Simulation summary

Crystal  Symmetry  Case  Functional  Result
Cu2NiSr3  Pnma  -  DFT-r2SCAN  net magnetic moment 0.00 μB per atom
NbSc3P4  Pm-3m  (100) face, slab: large  RPBE  adsorption energy of O by RPBE -0.32 eV
Tl3Cu2AlMo4O16  I-42d  (101) surface, on: cation  r²SCAN+U  adsorption energy of CO on a metal or metalloid ion -0.98 eV; adsorption energy of H2O on a metal or metalloid ion -0.54 eV; adsorption energy of CO on a metal or metalloid ion less that of H2O -0.44 eV
Ir32ZnAl31  R3m  -  DFT-r2SCAN  formation energy -0.97 eV per atom